DFT-r2SCAN predicts that tetragonal Hf3GeO8 (I-42m, No. 121) has a highest lattice vibrational frequency of 805 1/cm, a highest Γ-point LO phonon wavenumber of 795 1/cm, an average phonon wavenumber of 386 1/cm, a Debye temperature from the mean phonon frequency of 741 K, a largest phonon band gap of 7 1/cm and a zero-point vibrational energy of 71.9 meV per atom.
DFT-r2SCAN gives tetragonal Al4Sr11BaO16F4 (P422, No. 89) a highest lattice vibrational frequency of 823 1/cm, a highest Γ-point LO phonon wavenumber of 823 1/cm, an average phonon wavenumber of 298 1/cm, a Debye temperature from the mean phonon frequency of 571 K, a largest phonon band gap of 183 1/cm and a zero-point vibrational energy of 55.4 meV per atom.
r²SCAN+rVV10 predicts that monoclinic Au2Tl2P2Se6 (C2/m, No. 12) has a highest lattice vibrational frequency of 494 1/cm, an average phonon wavenumber of 148 1/cm, a Debye temperature from the mean phonon frequency of 283 K, a largest phonon band gap of 120 1/cm, a zero-point vibrational energy of 27.5 meV per atom and a cv at 298 K of 0.208 J/g·K.
DFT-r2SCAN predicts that tetragonal Ga5AgSe4S4 (P-42m, No. 111) has a highest lattice vibrational frequency of 369 1/cm, a highest Γ-point LO phonon wavenumber of 369 1/cm, an average phonon wavenumber of 186 1/cm, a Debye temperature from the mean phonon frequency of 357 K, a largest phonon band gap of 25 1/cm and a zero-point vibrational energy of 34.6 meV per atom.
r²SCAN+U predicts that orthorhombic Ti2FeBa4O10 (Cmce, No. 64) has a highest lattice vibrational frequency of 799 1/cm, an average phonon wavenumber of 310 1/cm, a Debye temperature from the mean phonon frequency of 594 K, a largest phonon band gap of 30 1/cm, a zero-point vibrational energy of 57.6 meV per atom and a cv at 298 K of 0.397 J/g·K.
DFT-r2SCAN gives trigonal Ca10O26P6 (P-3, No. 147) a highest lattice vibrational frequency of 1141 1/cm, a highest Γ-point LO phonon wavenumber of 1141 1/cm, an average phonon wavenumber of 444 1/cm, a Debye temperature from the mean phonon frequency of 852 K, a largest phonon band gap of 214 1/cm and a zero-point vibrational energy of 82.6 meV per atom.
DFT-r2SCAN gives tetragonal HfZnCu2S4 (I-42m, No. 121) a highest lattice vibrational frequency of 379 1/cm, a highest Γ-point LO phonon wavenumber of 377 1/cm, an average phonon wavenumber of 196 1/cm, a Debye temperature from the mean phonon frequency of 376 K, a largest phonon band gap of 86 1/cm and a zero-point vibrational energy of 36.4 meV per atom.
DFT-r2SCAN predicts that Ag3MgF6 (P21/c) has a highest lattice vibrational frequency of 513 1/cm and a highest Γ-point LO phonon wavenumber of 513 1/cm.
DFT-r2SCAN predicts that triclinic RuP3O9 (P-1, No. 2) has a highest lattice vibrational frequency of 1285 1/cm, a highest Γ-point LO phonon wavenumber of 1272 1/cm, an average phonon wavenumber of 542 1/cm, a Debye temperature from the mean phonon frequency of 1039 K, a largest phonon band gap of 121 1/cm and a zero-point vibrational energy of 100.8 meV per atom.
DFT-r2SCAN gives Pd2In3 (P-3m1) a highest lattice vibrational frequency of 192 1/cm, an average phonon wavenumber of 115 1/cm, a Debye temperature from the mean phonon frequency of 220 K, a largest phonon band gap of 0 1/cm, a zero-point vibrational energy of 21.4 meV per atom and a cv at 298 K of 0.217 J/g·K.
DFT-r2SCAN predicts that hexagonal chromium(III) nitride (CrN) (P6_3/mmc, No. 194) has a highest lattice vibrational frequency of 691 1/cm, an average phonon wavenumber of 423 1/cm, a Debye temperature from the mean phonon frequency of 812 K, a largest phonon band gap of 0 1/cm, a zero-point vibrational energy of 78.7 meV per atom and a cv at 298 K of 0.533 J/g·K.
r²SCAN+U gives monoclinic RuFeSr2O6 (C2/m, No. 12) a highest lattice vibrational frequency of 772 1/cm, an average phonon wavenumber of 311 1/cm, a Debye temperature from the mean phonon frequency of 596 K, a largest phonon band gap of 95 1/cm, a zero-point vibrational energy of 57.7 meV per atom and a cv at 298 K of 0.472 J/g·K.
r²SCAN+rVV10 predicts that monoclinic dipotassium hexaiodorhenate (K2ReI6) (P2_1/c, No. 14) has a highest lattice vibrational frequency of 174 1/cm, a highest Γ-point LO phonon wavenumber of 173 1/cm, an average phonon wavenumber of 86 1/cm, a Debye temperature from the mean phonon frequency of 165 K, a largest phonon band gap of 18 1/cm and a zero-point vibrational energy of 16.0 meV per atom.
r²SCAN+U predicts that RbFe(SO4)2 (P-3) has a highest lattice vibrational frequency of 1274 1/cm, an average phonon wavenumber of 479 1/cm, a Debye temperature from the mean phonon frequency of 918 K, a largest phonon band gap of 354 1/cm, a zero-point vibrational energy of 89.0 meV per atom and a cv at 298 K of 0.594 J/g·K.
DFT-r2SCAN gives tetragonal Zn2Tl2RbF7 (I4/mmm, No. 139) a highest lattice vibrational frequency of 488 1/cm and a highest Γ-point LO phonon wavenumber of 434 1/cm.
DFT-r2SCAN gives CeY4N5 (I4/m) a highest lattice vibrational frequency of 526 1/cm, an average phonon wavenumber of 278 1/cm, a Debye temperature from the mean phonon frequency of 533 K, a largest phonon band gap of 0 1/cm, a zero-point vibrational energy of 51.6 meV per atom and a cv at 298 K of 0.374 J/g·K.
DFT-r2SCAN gives monoclinic lithium metaplumbate (Li2PbO3) (C2/c, No. 15) a highest lattice vibrational frequency of 681 1/cm, a highest Γ-point LO phonon wavenumber of 681 1/cm, an average phonon wavenumber of 296 1/cm, a Debye temperature from the mean phonon frequency of 567 K, a largest phonon band gap of 0 1/cm and a zero-point vibrational energy of 55.0 meV per atom.
DFT-r2SCAN predicts that orthorhombic distrontium silicide has a highest lattice vibrational frequency of 252 1/cm, a highest Γ-point LO phonon wavenumber of 252 1/cm, an average phonon wavenumber of 128 1/cm, a Debye temperature from the mean phonon frequency of 245 K, a largest phonon band gap of 19 1/cm and a zero-point vibrational energy of 23.7 meV per atom.
r²SCAN+U gives monoclinic Sn2CrBa3O9 (C2/m, No. 12) a highest lattice vibrational frequency of 761 1/cm, a highest Γ-point LO phonon wavenumber of 760 1/cm, an average phonon wavenumber of 299 1/cm, a Debye temperature from the mean phonon frequency of 573 K, a largest phonon band gap of 51 1/cm and a zero-point vibrational energy of 55.5 meV per atom.
r²SCAN+U predicts that orthorhombic lithium manganese(II) phosphate (LiMnPO4) (Cmcm, No. 63) has a highest lattice vibrational frequency of 1154 1/cm, a highest Γ-point LO phonon wavenumber of 1154 1/cm, an average phonon wavenumber of 455 1/cm, a Debye temperature from the mean phonon frequency of 873 K, a largest phonon band gap of 284 1/cm and a zero-point vibrational energy of 84.7 meV per atom.
r²SCAN+U predicts that rhombohedral Ga2MnMgO6 (R3, No. 146) has a highest lattice vibrational frequency of 716 1/cm, a highest Γ-point LO phonon wavenumber of 705 1/cm, an average phonon wavenumber of 406 1/cm, a Debye temperature from the mean phonon frequency of 779 K, a largest phonon band gap of 20 1/cm and a zero-point vibrational energy of 75.5 meV per atom.
DFT-r2SCAN predicts that NiAs-type MnSe (P63/mmc) has a highest lattice vibrational frequency of 229 1/cm, a highest Γ-point LO phonon wavenumber of 229 1/cm, an average phonon wavenumber of 133 1/cm, a Debye temperature from the mean phonon frequency of 256 K, a largest phonon band gap of 0 1/cm and a zero-point vibrational energy of 24.8 meV per atom. As measured, MnSe (cubic, Fm-3m) has a Debye temperature of 360 K.
r²SCAN+rVV10 gives orthorhombic C6H8MnN8O4 (Pnnm, No. 58) (remark: has imaginary modes) a highest lattice vibrational frequency of 3470 1/cm and a highest Γ-point LO phonon wavenumber of 3470 1/cm.
DFT-r2SCAN predicts that orthorhombic Nd4O4Se3 (Amm2, No. 38) has a highest lattice vibrational frequency of 560 1/cm, a highest Γ-point LO phonon wavenumber of 524 1/cm, an average phonon wavenumber of 230 1/cm, a Debye temperature from the mean phonon frequency of 441 K, a largest phonon band gap of 80 1/cm and a zero-point vibrational energy of 42.7 meV per atom.